Calculated properties

r2SCAN meta-GGA run on GaP:Ge (F-43m, N_Ge = 3.9×10²⁰ cm⁻³, 1.56% of Ga sites), periodic dopant array, charge state q = 0, cell fixed to the undoped r2SCAN lattice, local symmetry -43m (remark: not checked against measurements) finished: mean radius R1 of the first coordination shell of Ge = 2.390 Å, Ge off-center displacement = 0.00 Å, average first-shell distance around the replaced atom in the undoped lattice = 2.361 Å